First-principles data

Q: What does SevenNet-l3i5 (machine-learned potential) give for a neutral mercury antisite on the cadmium site (next to 3 S and 1 Te) in monoclinic Cd4HgS3Te2 (Cm) (relative to the pure elements, supercell of 30 atoms)?
A: The E_f is 0.90 eV.

Q: What does SevenNet-0 (machine-learned potential) give for a neutral germanium antisite on the ruthenium site in rhombohedral RuCo3Ge3Si (R3) (relative to the pure elements, supercell of 32 atoms)?
A: The E_f is 2.08 eV.

Q: What does DFT-r2SCAN give for a neutral Ne interstitial in Ca2ScPt7P3 (I-4m2) (26-atom cell, from the pure elements)?
A: The E_f is 2.70 eV.

Task: estimate the vdW-DF result for a neutral B interstitial in Zr2TaNbN4 (P3m1) (32-atom cell, from the pure elements) (remark: doubtful: it includes the strain energy of another functional's geometry).
Answer: E_f 4.64 eV

Task: estimate the r²SCAN+rVV10 result for a neutral S-on-Cu antisite in Cu2Cr3SbS8 (R-3m) (28-atom cell, from the pure elements) (remark: doubtful: it includes the strain energy of another functional's geometry).
Answer: E_f 2.79 eV

Q: What does PET-OMat-S (machine-learned potential) give for a neutral tin vacancy (next to 3 Ge and 1 Si) in trigonal Sn2GeSi9 (P3m1) (relative to the pure elements, supercell of 48 atoms)?
A: The E_f is 1.14 eV.

Q: What does PET-OMat-S (machine-learned potential) give for a neutral rhodium vacancy (site 3 of 3) in orthorhombic W3Rh5 (Amm2) (supercell of 32 atoms, under tungsten-rich conditions)?
A: The E_f is 2.89 eV.

Q: What does vdW-DF3-opt2 give for a neutral magnesium vacancy in rhombohedral Mg2Pt3Si (R-3m) (relative to the pure elements, supercell of 24 atoms)?
A: The E_f is 1.84 eV.

Q: What does SOGGA give for a neutral carbon antisite on the nitrogen site in rhombohedral VTi3C3N (R3m) (relative to the pure elements, supercell of 32 atoms) (remark: doubtful: it includes the strain energy of another functional's geometry)?
A: The E_f is 2.00 eV.

Task: estimate the DFT-PBEsol result for a neutral scandium vacancy in tetragonal ScIr2In (P4/mmm) (relative to the pure elements, supercell of 32 atoms).
Answer: E_f 4.98 eV

Q: What does DFT (LDA) give for a neutral indium vacancy (site 2 of 4) in monoclinic In2Al2N3Sb (Pm) (relative to the pure elements, supercell of 32 atoms) (remark: doubtful: it includes the strain energy of another functional's geometry)?
A: The E_f is 1.41 eV.

Task: estimate the PET-OMat-S+D3(BJ) (machine-learned potential) result for a neutral Ga vacancy in In3GaP4 (Pmm2) (32-atom cell, from the pure elements).
Answer: E_f 4.28 eV

Q: What does DFT-r2SCAN give for a neutral Pb vacancy in Pb2AlTaO6 (Fm-3m) (30-atom cell, from the pure elements)?
A: The E_f is 4.52 eV.

Task: estimate the PET-MAD-S 1.6 (machine-learned potential) result for a neutral Ge vacancy in MgSc2Ge2 (P4/mbm) (30-atom cell, from the pure elements).
Answer: E_f 2.14 eV

Task: estimate the DFT-HSE06 result for a neutral P vacancy (5-fold site) in Ca2Pt7CuP3 (I-4m2) (26-atom cell, from the pure elements) (remark: doubtful: it includes the strain energy of another functional's geometry).
Answer: E_f 3.60 eV

Task: estimate the N12 result for a neutral native chlorine interstitial in cubic Cs2RbAlCl6 (Fm-3m) (relative to the pure elements, supercell of 30 atoms) (remark: doubtful: it includes the strain energy of another functional's geometry).
Answer: E_f 0.95 eV